Simulation summary

formula, system, theory, remark, vibrational wavenumber of N in the frozen host (lowest of its three modes) [1/cm], wavenumber ν̃ of the second highest of three localised nitrogen vibrations in a static lattice [1/cm], "ν_max(N) (highest of 3 modes, fixed host) [1/cm]"
atomic N on the Si-terminated C49-TiSi2(021) surface, "axes a < c < b, the most weakly bound atom of an adsorbed layer of 4.9 N atoms/nm² (4 per cell), with the others left on the surface, most stable site", rev-vdW-DF2, the real surface would probably be partly covered by its own adatoms, 258, 315, 841